First-principles data

Zr2Cd in I4/mmm was studied in DFT (r2SCAN), where its formation energy equals -0.1 eV/atom.